Simulation summary

With DFT-r2SCAN, we obtain for an O atom (neighbours Ga at 1.90 Å (which has 4 O), Zn at 1.99 Å (4 O), Zn at 2.00 Å (4 O), Zn at 2.04 Å (3 O); 3.24 Å from the defect) at an O vacancy with one H 2.5 Å away (charge 0; as H on metal; the missing O was bonded to 1 Ga and 2 Zn; the metals nearest to the vacant site are Ga at 1.6 Å, Zn at 1.7 Å, Zn at 2.3 Å, Ga at 3.2 Å and Ga at 3.4 Å) in amorphous GaZnO_x (Ga/Zn = 1/1) (remark: a learned potential made the glass; this form is never the stable one in HSE06) a l = 0 component of the spin population in the atom's PAW augmentation sphere of 0.003 electrons and a p contribution to the atom's net spin in its projector augmented-wave (PAW) sphere of 0.041 electrons. Calculations on a Ga atom (neighbours O at 1.80, 1.82, 1.85 and 1.92 Å; nearest metal Ga at 2.93 Å; 2.25 Å from the defect) at an O vacancy with one H 2.1 Å away (charge 0; as H on metal; the missing O was bonded to 3 Ga; the metals nearest to the vacant site are Ga at 1.1 Å, Ga at 1.8 Å, Ga at 3.0 Å, Ga at 3.5 Å and Ga at 3.7 Å) in amorphous Ga2O3 with HSE06 on r2SCAN geometries (remark: a learned potential made the glass; this form is never the stable one in HSE06) yield a l = 0 component of the spin population in the atom's PAW augmentation sphere of -0.001 electrons, a p contribution to the atom's net spin in its projector augmented-wave (PAW) sphere of -0.001 electrons and a nd↑ − nd↓ in the atom's PAW sphere of 0.003 electrons. Calculations on a Ga atom (neighbours O at 1.88, 1.93, 2.04 and 2.19 Å; H at 1.71 Å; nearest metal Ga at 2.67 Å; 1.71 Å from the defect) at an O vacancy holding one H (charge 0; as H on metal; the missing O was bonded to 2 Ga and 1 Zn; nearest metals Ga at 1.8 Å, Zn at 2.0 Å, Ga at 2.2 Å, Ga at 2.6 Å and Ga at 2.8 Å) in amorphous GaZnO_x (Ga/Zn = 5/1) with DFT-r2SCAN (remark: a learned potential made the glass; it may ionize in a larger cell; this form is never the stable one in HSE06) yield a l = 0 component of the spin population in the atom's PAW augmentation sphere of 0.020 electrons, a p contribution to the atom's net spin in its projector augmented-wave (PAW) sphere of 0.021 electrons and a nd↑ − nd↓ in the atom's PAW sphere of 0.013 electrons. With LAK on r2SCAN geometries, we obtain for an O atom (neighbours Ga at 1.86 Å (which has 3 O), Ga at 1.89 Å (4 O), Ga at 1.93 Å (4 O); 3.22 Å from the defect) at an O vacancy with one H 3.0 Å away (charge 0; as a hydroxyl; the missing O was bonded to 1 In and 2 Ga; the metals nearest to the vacant site are Ga at 1.4 Å, In at 1.7 Å, Ga at 1.7 Å, Ga at 3.3 Å and Ga at 3.4 Å) in amorphous mixed oxide of indium, gallium and zinc in the atomic proportions 1:4:1 (remark: a learned potential made the glass; it may ionize in a larger cell) a l = 0 component of the spin population in the atom's PAW augmentation sphere of 0.012 electrons and a p contribution to the atom's net spin in its projector augmented-wave (PAW) sphere of 0.036 electrons. With DFT-r2SCAN, we obtain for an In atom (neighbours O at 2.09, 2.11, 2.15 and 2.21 Å; nearest metal In at 3.15 Å; 2.01 Å from the defect) with the most spin in its sphere at an O vacancy with one H 3.0 Å away (charge 0; as H on metal; the missing O was bonded to 2 In, 1 Ga and 1 Zn; the metals nearest to the vacant site are In at 2.0 Å, In at 2.1 Å, In at 2.5 Å, Zn at 2.6 Å and Ga at 3.2 Å) in amorphous mixed oxide of indium, gallium and zinc in the atomic proportions 3:1:1 (remark: a learned potential made the glass; this form is never the stable one in HSE06) a l = 0 component of the spin population in the atom's PAW augmentation sphere of 0.079 electrons, a p contribution to the atom's net spin in its projector augmented-wave (PAW) sphere of 0.063 electrons and a nd↑ − nd↓ in the atom's PAW sphere of 0.009 electrons. With LAK on r2SCAN geometries, we obtain for a Zn atom (neighbours O at 1.91, 1.92 and 1.99 Å; nearest metal Zn at 2.74 Å; 2.15 Å from the defect) with the most spin in its sphere at an O vacancy with one H 4.3 Å away (charge 0; as H on metal; the missing O was bonded to 2 In and 2 Zn; the metals nearest to the vacant site are Zn at 1.9 Å, In at 2.1 Å, Zn at 2.2 Å, Zn at 2.6 Å and Zn at 3.2 Å) in amorphous mixed oxide of indium, gallium and zinc in the atomic proportions 1:1:2 (remark: a learned potential made the glass; it may ionize in a larger cell; this form is never the stable one in HSE06) a l = 0 component of the spin population in the atom's PAW augmentation sphere of 0.041 electrons, a p contribution to the atom's net spin in its projector augmented-wave (PAW) sphere of 0.039 electrons and a nd↑ − nd↓ in the atom's PAW sphere of 0.005 electrons. With LAK on r2SCAN geometries, we obtain for a Ga atom (neighbours O at 1.81, 1.88 and 2.11 Å; H at 1.63 Å; nearest metal Ga at 2.63 Å; 1.62 Å from the defect) at an O vacancy holding one H (charge 0; as H on metal; the missing O was bonded to 3 Ga; nearest metals Ga at 1.6 Å, Ga at 1.9 Å, Ga at 2.3 Å, In at 3.3 Å and In at 3.7 Å) in amorphous InGaO_x (In/Ga = 1/2) (remark: a learned potential made the glass; it may ionize in a larger cell; this form is never the stable one in HSE06) a l = 0 component of the spin population in the atom's PAW augmentation sphere of 0.013 electrons, a p contribution to the atom's net spin in its projector augmented-wave (PAW) sphere of 0.038 electrons and a nd↑ − nd↓ in the atom's PAW sphere of 0.017 electrons. With LAK on r2SCAN geometries, we obtain for a Zn atom (neighbours O at 1.98, 1.99, 2.03 and 2.04 Å; nearest metal Zn at 2.84 Å; 3.05 Å from the defect) at an O vacancy with one H 3.4 Å away (charge 0; as H on metal; the missing O was bonded to 1 Ga and 3 Zn; the metals nearest to the vacant site are Ga at 1.6 Å, Zn at 1.9 Å, Zn at 2.4 Å, Zn at 2.5 Å and Zn at 3.3 Å) in amorphous GaZnO_x (Ga/Zn = 1/5) (remark: a learned potential made the glass; the structure isn't a minimum in HSE06; this form is never the stable one in HSE06) a l = 0 component of the spin population in the atom's PAW augmentation sphere of 0.002 electrons, a p contribution to the atom's net spin in its projector augmented-wave (PAW) sphere of 0.002 electrons and a nd↑ − nd↓ in the atom's PAW sphere of 0.002 electrons. With DFT-r2SCAN, we obtain for a Ga atom (neighbours O at 1.88, 1.95, 1.99, 2.01 and 2.04 Å; nearest metal Ga at 2.96 Å; 1.82 Å from the defect) at an O vacancy (charge +1; the missing O was bonded to 3 Ga; nearest metals Ga at 1.8 Å, Ga at 1.9 Å, Ga at 2.2 Å, Zn at 2.8 Å and Ga at 3.5 Å) in amorphous In-Ga-Zn oxide (In:Ga:Zn = 1:2:1) (remark: a learned potential made the glass; this form is never the stable one in HSE06) a l = 0 component of the spin population in the atom's PAW augmentation sphere of 0.005 electrons, a p contribution to the atom's net spin in its projector augmented-wave (PAW) sphere of 0.012 electrons and a nd↑ − nd↓ in the atom's PAW sphere of 0.011 electrons. Calculations on an In atom (neighbours O at 2.14, 2.15, 2.18, 2.23, 2.23 and 2.37 Å; nearest metal Zn at 3.02 Å; 4.8 Å from the defect) at an O vacancy with one H 2.8 Å away (charge 0; as H on metal; the missing O was bonded to 2 In and 1 Ga; the metals nearest to the vacant site are Ga at 1.8 Å, Ga at 2.3 Å, In at 2.4 Å, Zn at 2.5 Å and In at 2.9 Å) in amorphous mixed oxide of indium, gallium and zinc in the atomic proportions 4:2:3 with DFT-r2SCAN (remark: a learned potential made the glass; it may ionize in a larger cell; this form is never the stable one in HSE06) yield a l = 0 component of the spin population in the atom's PAW augmentation sphere of 0.004 electrons, a p contribution to the atom's net spin in its projector augmented-wave (PAW) sphere of 0.002 electrons and a nd↑ − nd↓ in the atom's PAW sphere of 0.001 electrons. With HSE06 on r2SCAN geometries, we obtain for an H atom (neighbours In at 1.91 Å (which has 4 O), In at 1.96 Å (5 O); nearest O at 2.62 and 2.71 Å) at an O vacancy holding one H (charge 0; as H on metal; the missing O was bonded to 4 In; nearest metals In at 1.8 Å, In at 2.4 Å, In at 2.7 Å, In at 2.7 Å and Zn at 3.4 Å) in amorphous InZnO_x (In/Zn = 5/1) (remark: a learned potential made the glass; it may ionize in a larger cell; this form is never the stable one in HSE06) a l = 0 component of the spin population in the atom's PAW augmentation sphere of 0.014 electrons. Calculations on a Ga atom (neighbours O at 1.84 and 1.84 Å; H at 1.66 Å; nearest metal Zn at 2.71 Å; 1.34 Å from the defect) with the most spin in its sphere at an O vacancy holding one H (charge 0; as H on metal; the missing O was bonded to 1 In, 1 Ga and 1 Zn; nearest metals Ga at 1.3 Å, Zn at 2.2 Å, In at 2.3 Å, In at 3.1 Å and Ga at 3.5 Å) in amorphous InGaZnO4 quenched at 270 K/ps with DFT-r2SCAN (remark: a learned potential made the glass; it may ionize in a larger cell; this form is never the stable one in HSE06) yield a l = 0 component of the spin population in the atom's PAW augmentation sphere of 0.079 electrons, a p contribution to the atom's net spin in its projector augmented-wave (PAW) sphere of 0.100 electrons and a nd↑ − nd↓ in the atom's PAW sphere of 0.009 electrons.